Q: What does PBEsol+DMFT give for the (10-10) surface of MnCuGa (P-62m) (14.1 Å film)?
A: The long-time d-shell moment in the paramagnet (maximum over sites) is 3.719 μ_B and the largest equal-time local magnetic moment of any d shell is 3.822 μ_B.

Task: estimate the PBEsol result for PrCu2Ge2 (I4/mmm).
Answer: formation enthalpy -0.53 eV per atom

Task: estimate the PBEsol result for a neutral Ni-on-La antisite defect in La2NiTiO6 (R-3) (30-atom cell, chemical potentials of the pure elements) (remark: not the ground state; doubtful: the cell isn't fully relaxed).
Answer: formation energy E_f 9.01 eV

Task: estimate the r2SCAN result for La2Rh(11-20) (R-3m) (6.4 Å thin film).
Answer: surface energy σ 0.92 J/m2

Task: estimate the r²SCAN+SOC result for WC-type ruthenium monoboride(11-20) (8.5 Å thin film).
Answer: workfunction 4.27 eV

Task: estimate the PBEsol result for SrLaCuSe3 (P2_1/m).
Answer: θ_D from the mean sound velocity 237.2 K

Task: estimate the r²SCAN+D3(BJ) result for a 2D slab of RaGa2Br6 (R3) (4 layers thick).
Answer: mean NN distance 2.499 angstrom, vertical distance between the top and bottom atoms 26.54 angstrom and average spacing between neighboring layers 7.433 angstrom

Q: What does r2SCAN give for SrCo2Sb2(101) (I4/mmm) (8.0 Å thin film)?
A: The workfunction is 4.71 eV.

Q: What does HSE12 give for LiTiSi2O6 pyroxene(001) (7.4 Å thin film)?
A: The E_vac − E_CBM is 3.82 eV.

Q: What does r2SCAN give for a neutral Zn vacancy in AcZn2PN4 (I-42m) (simulation box of 32 atoms)?
A: The mean radial displacement of the defect's first coordination shell (positive outward) is 0.190 angstrom and the displacement d_max of the most displaced host atom is 0.233 angstrom.

Q: What does PBEsol give for Sc3NO3(010) (P2_1/m) (4.7 Å thin film)?
A: The surface energy σ is 1.85 J/m2.

Task: estimate the r2SCAN result for Fe4CoPdNi2(100) (I4mm) (9.0 Å thin film).
Answer: total magnetic moment per atom 1.95 μ_B/atom